V2Ni2PtPd in Pmm2 by RPA@r²SCAN -> mixing energy relative to V2Pt3Pd and V2Ni3Pd in the Pmm2 structure -15.06 meV atom⁻¹